DFT results

clean RuAl(110) surface, ordered monolayer of the alkyne C10H18 (R-C≡CH → RCC* + ½ H2, R = octyl), 3.19 molecules per nm², 2 per cell; r²SCAN+rVV10 on rev-vdW-DF2 geometries (remark: not checked against measurements; r2SCAN+rVV10's magnetism here may be an artefact); ΔE$_{rxn}$ per molecule (vs uncoated surface + gas, negative if favourable): -2.85 eV; work function of the bare surface: 4.82 eV